[r2SCAN meta-GGA] PtAl3 [Cmcm, No. 63], neutral Pt-site vacancy (VPt), 32 atoms/cell: D(E) averaged from about 0.4 eV below to about 0.4 eV above EF = 0.270 states/eV per atom
[r2SCAN meta-GGA] UMoB4 [Cmmm, No. 65], substitutional Ta impurity at the U site (TaU), 1/4 substitution: D(E) averaged from about 0.4 eV below to about 0.4 eV above EF = 0.475 states/eV per atom, degree of spin polarisation around EF = 18.29 %, largest atomic spin magnetic moment = 1.443 Bohr magnetons
[MS0] Ti4MoRh11 [Amm2, No. 38], dopants on nearby sites: D(E) averaged from about 0.4 eV below to about 0.4 eV above EF = 0.730 states/eV per atom
[DFT (PBEsol)] ω-tungsten diboride, substitutional Au impurity at the W site (AuW), x_Au = 25%: D(E) averaged from about 0.4 eV below to about 0.4 eV above EF = 0.264 states/eV per atom
[rev-vdW-DF2] CoNi2Sn4 [R-3m], Al substituting for Ni, 25% Al: D(E) averaged from about 0.4 eV below to about 0.4 eV above EF = 0.555 states/eV per atom
[HISS] Nb2Fe [I4/mmm, No. 139], neutral Nb-site vacancy (VNb), 27 atoms/cell: D(E) averaged from about 0.4 eV below to about 0.4 eV above EF = 0.517 states/eV per atom, degree of spin polarisation around EF = 5.87 %, net μ_spin per cell = 8.24 Bohr magnetons, largest atomic spin magnetic moment = 2.778 Bohr magnetons
[DFT (PBEsol)] Ir3CoSi2 [Pmc21]: D(E) averaged from about 0.4 eV below to about 0.4 eV above EF = 0.649 states/eV per atom, degree of spin polarisation around EF = -4.23 %, largest atomic spin magnetic moment = 0.450 Bohr magnetons
[HSE06 hybrid DFT] Nb2CuZn3 [P63/mmc, No. 194], substitutional Al impurity at the Zn site (AlZn), 1/18 substitution: D(E) averaged from about 0.4 eV below to about 0.4 eV above EF = 0.608 states/eV per atom
[HSEsol] Sr2Ru2As2N [C2/m, No. 12]: D(E) averaged from about 0.4 eV below to about 0.4 eV above EF = 0.385 states/eV per atom
[HSE06 hybrid DFT] ScZrN2 [R-3m, No. 166], substitutional As impurity at the N site (AsN), 1/14 substitution: D(E) averaged from about 0.4 eV below to about 0.4 eV above EF = 0.199 states/eV per atom
[HSE06 hybrid DFT] TiSnS3Se [Imm2], As substituting for Se, 1 in 6: D(E) averaged from about 0.4 eV below to about 0.4 eV above EF = 0.133 states/eV per atom
[r2SCAN+rVV10] In4Ga3BSb8 [P3m1]: D(E) averaged from about 0.4 eV below to about 0.4 eV above EF = 0.071 states/eV per atom
[HSE06 hybrid DFT] ZrTa3C4 [I4/mmm], neutral Zr-on-Ta antisite (site 2 of 2), 40-atom cell: D(E) averaged from about 0.4 eV below to about 0.4 eV above EF = 0.239 states/eV per atom
[DFT (PBEsol)] V5Cr [Cmmm]: D(E) averaged from about 0.4 eV below to about 0.4 eV above EF = 1.413 states/eV per atom
[DFT (PBEsol)] MgScZn3 [P21/m, No. 11], neutral Sc-site vacancy (VSc), 40 atoms/cell: D(E) averaged from about 0.4 eV below to about 0.4 eV above EF = 0.513 states/eV per atom
[optB88-vdW] lead palladium oxide (PbPdO2) [Imma, No. 74], substitutional Ag impurity at the Pd site (AgPd), 1/8 substitution: D(E) averaged from about 0.4 eV below to about 0.4 eV above EF = 0.233 states/eV per atom
[r2SCAN meta-GGA] Ga5Al3N6P2 [Cm, No. 8], substitutional Ge impurity at the P site (GeP) (next to 3 Al and 1 Ga), 1/4 substitution: D(E) averaged from about 0.4 eV below to about 0.4 eV above EF = 0.043 states/eV per atom
[HSE06 hybrid DFT] Zr2Cu2Si2AsP [P4mm], neutral Cu interstitial, 32-atom cell: D(E) averaged from about 0.4 eV below to about 0.4 eV above EF = 0.178 states/eV per atom
[vdW-DF-C09] lanthanum monogermanide (LaGe) [P21/m, No. 11]: D(E) averaged from about 0.4 eV below to about 0.4 eV above EF = 0.788 states/eV per atom
[TASK] Hf4InGa [P4/mcc, No. 124], neutral antisite Hf on the Ga sublattice (HfGa), 24 atoms/cell: D(E) averaged from about 0.4 eV below to about 0.4 eV above EF = 0.620 states/eV per atom
[AM05] calcium iridate (CaIrO3) [P6322, No. 182], substitutional Sb impurity at the Ir site (SbIr), 1/6 substitution: D(E) averaged from about 0.4 eV below to about 0.4 eV above EF = 0.386 states/eV per atom
[rev-vdW-DF2] 1T-titanium(IV) selenide (remark: doubtful: the average over energy may be far from the value at the Fermi level itself, and can even change the other way): D(E) averaged from about 0.4 eV below to about 0.4 eV above EF = 0.352 states/eV per atom
[DFT-LDA] CsCu4S3 [P4/mmm, No. 123], neutral O interstitial (O_i), 32 atoms/cell: D(E) averaged from about 0.4 eV below to about 0.4 eV above EF = 0.477 states/eV per atom
[rMS-RPBEl] NiAgIn4 [P4/mmm, No. 123]: D(E) averaged from about 0.4 eV below to about 0.4 eV above EF = 0.399 states/eV per atom
[vdW-DF2] Hf2TaSSe5 [P3m1], neutral S-on-Se antisite (site 5 of 5), 36-atom cell: D(E) averaged from about 0.4 eV below to about 0.4 eV above EF = 0.283 states/eV per atom
[HSE06 hybrid DFT] tungsten diarsenide (WAs2) [C2/m, No. 12], substitutional Ga impurity at the W site (GaW), 1/12 substitution: D(E) averaged from about 0.4 eV below to about 0.4 eV above EF = 0.321 states/eV per atom
[HSE06+D3(BJ)] titanium tritelluride (TiTe3) [P21/m, No. 11]: D(E) averaged from about 0.4 eV below to about 0.4 eV above EF = 0.255 states/eV per atom
[TASK] CaYRhGa [Amm2, No. 38], substitutional Pb impurity at the Ga site (PbGa), x_Pb = 25%: D(E) averaged from about 0.4 eV below to about 0.4 eV above EF = 0.626 states/eV per atom
[HSE06 hybrid DFT] Nb3Au2 [I4/mmm, No. 139], substitutional Co impurity at the Au site (CoAu), 1/10 substitution: D(E) averaged from about 0.4 eV below to about 0.4 eV above EF = 0.531 states/eV per atom
[optPBE-vdW] ScFeSi [P4/nmm, No. 129], substitutional Cu impurity at the Fe site (CuFe), 1/8 substitution: D(E) averaged from about 0.4 eV below to about 0.4 eV above EF = 0.799 states/eV per atom
[DFT (PBEsol)] Ta4GaC3 [P63/mmc, No. 194], substitutional N impurity at the C site (NC) (site 1 of 2), x_N = 16.7%: D(E) averaged from about 0.4 eV below to about 0.4 eV above EF = 0.317 states/eV per atom
[r2SCAN meta-GGA] Ta2Mo3 [I4/mmm, No. 139], substitutional Re impurity at the Mo site (ReMo) (14-fold site), 1/15 substitution: D(E) averaged from about 0.4 eV below to about 0.4 eV above EF = 0.490 states/eV per atom